Calculated properties

When orthorhombic MnFePt14 (Amm2) is calculated with r²SCAN, the magnetic moment is 0.00 μB per atom. We ran r²SCAN on rhombohedral Zn3P6N12Cl (R3m) and found that its magnetic moment is 0.05 μB per atom. We ran r²SCAN on orthorhombic TlRhUS3 (Cmcm) and found that its magnetic moment is 0.00 μB per atom. When hexagonal La6In2Sb (P-62m) is calculated with r²SCAN, the magnetic moment is 0.56 μB per atom. When cubic MnFeCoSb (F-43m) is calculated with r²SCAN, the magnetic moment is 1.26 μB per atom. When tetragonal Ba8Si (I4/mmm) is calculated with r²SCAN, the magnetic moment is 0.00 μB per atom. When NaTiVS4 (Cm) is calculated with r²SCAN, the magnetic moment is 0.00 μB per atom. We ran r2SCAN+rVV10 on monoclinic Na2MgPuTe4 (P2/m) and found that its magnetic moment is 0.00 μB per atom. When BiFe2InO6 (R3) is calculated with r2SCAN+U, the magnetic moment is 0.00 μB per atom. We ran r²SCAN on Ba3Th2UN6 (C2/m) and found that its magnetic moment is 0.00 μB per atom. We ran r²SCAN on monoclinic Ag3US4 (P2/c) and found that its magnetic moment is 0.00 μB per atom. When monoclinic Cr5O8 (C2/m) is calculated with r2SCAN+U, the magnetic moment is 0.62 μB per atom. When trigonal NaTlNbCl6 (P-31c) is calculated with r2SCAN+rVV10, the magnetic moment is 0.11 μB per atom. We ran r2SCAN+U on FeAs3O9 (Cc) and found that its magnetic moment is 0.00 μB per atom. When cubic NaTl2RuF6 (Fm-3m) is calculated with r²SCAN, the magnetic moment is 0.00 μB per atom. When monoclinic KTi(SO4)2·H2O (P2_1/m) is calculated with r2SCAN+U, the magnetic moment is 0.07 μB per atom. We ran r2SCAN+U on Rb2BaPu3O12 (P-1) and found that its magnetic moment is 0.11 μB per atom. When tetragonal calcium copper oxychloride (I4/mmm) is calculated with r²SCAN, the magnetic moment is 0.00 μB per atom. We ran r²SCAN on tetragonal PtAlO4 (I4_1md) and found that its magnetic moment is 0.17 μB per atom. When orthorhombic VCr2Ga (Ama2) is calculated with r²SCAN, the magnetic moment is 0.12 μB per atom. When orthorhombic Sc3As2 (Pnma) is calculated with r²SCAN, the magnetic moment is 0.17 μB per atom. We ran r²SCAN on tetragonal Gd5Mg3 (P4/mmm) and found that its magnetic moment is 5.03 μB per atom. We ran r²SCAN on monoclinic Sr3Np2PuN6 (C2/m) and found that its magnetic moment is 0.83 μB per atom. We ran r2SCAN+U on monoclinic Mg3VO4 (P2/c) and found that its magnetic moment is 0.00 μB per atom. When orthorhombic Ni3Ir (Pnma) is calculated with r²SCAN, the magnetic moment is 0.67 μB per atom. When orthorhombic NiScAlO4 (Imma) is calculated with r2SCAN+U, the magnetic moment is 0.00 μB per atom. When monoclinic Y4RhGa (C2/c) is calculated with r²SCAN, the magnetic moment is 0.00 μB per atom. We ran r2SCAN+U on MnPtO4 (P21/c) and found that its magnetic moment is 0.00 μB per atom. When monoclinic La8CoIrPt2 (P2/m) is calculated with r²SCAN, the magnetic moment is 0.00 μB per atom. We ran r²SCAN on cubic Zr2FeCu (Fm-3m) and found that its magnetic moment is 0.07 μB per atom. We ran r2SCAN+U on PaU2O6 (Immm) and found that its magnetic moment is 0.00 μB per atom. We ran r²SCAN on Cr3Rh3S8 (P-1) and found that its magnetic moment is 0.00 μB per atom.